Computed values

HBr/Au(111), clean surface, associative (non-dissociative) adsorption at 0.86 nm⁻² / r2SCAN+rVV10 (remark: the real surface's reconstruction is left out) / shortest bond from adsorbate H to surface Au: 2.17 Å / largest change in Br-H bond length on adsorption: 0.049 Å